DFT results

[DFT-HSE06] baddeleyite (zirconium(IV) oxide), tantalum-yttrium pair (Ta_Zr–Y_Zr), charge +1, spin 1/2, about C1 symmetry, nucleus: Zr with 7 O at 2.03 to 2.34 Å, 2.17 Å from the atom with the most spin (remark: the isotropic part lacks core polarization): b(⁹¹Zr) (axial hf coupling, A∥ = a + 2b) = 0.62 MHz